BiTeF in P3m1 (+0.8% [11-20] uniaxial strain) was studied in DFT (LDA) (remark: doubtful: it relaxed to a cell whose proportions differ from the given one's by over 8%), where its theoretical bandgap energy equals 0.9 eV. Cu2Co in P-3m1 was studied in PBEsol+DMFT, where its theoretical bandgap energy equals 0.0 eV. TaSi7C2Ge6 in Imm2 was studied in DFT (r2SCAN), where its theoretical bandgap energy equals 0.0 eV. Within hybrid DFT (HSE06), Pb5SnS4Se2 in P-3m1 is found to have a theoretical bandgap energy of 0.6 eV. Within optB88-vdW, 2H-zinc(II) selenide is found to have a theoretical bandgap energy of 1.2 eV. When it is measured, the band gap is 2.8 eV (wurtzite). Within hybrid DFT (HSE06), AgGaSe2 in P-4m2 is found to have a theoretical bandgap energy of 1.0 eV. Experiment gives AgGaSe2 (I-42d) a band gap of 1.83 eV (direct). Within r²SCAN+D3(BJ), Mg3AsBr3 in Pm is found to have a theoretical bandgap energy of 2.1 eV. Within HISS, ZrVBr6 in P-31m (pressurized to 1.5 GPa) is found to have a theoretical bandgap energy of 3.0 eV.